Simulation summary

Fe₂Ga₂S₅ in P3̄m1, +1.2% strain applied along the [112̄0] axis by r2SCAN meta-GGA (remark: not the ground state) => maximum local spin moment 3.557 μB
Ce₃LiNa₂S₆ in C2/m by r2SCAN meta-GGA => maximum local spin moment 0.991 μB, ΔE_mix vs. R3̄m NaCeS₂ and R3̄m LiCeS₂ 5.905 meV per atom
F₆Li₂MoNa in R3̄, +3% strain applied along the [0001] axis by optB88-vdW => maximum local spin moment 2.540 μB
CrF₄Rb₂ in I4/mmm by r2SCAN meta-GGA (remark: doubtful: two programs disagree under PBEsol) => maximum local spin moment 3.346 μB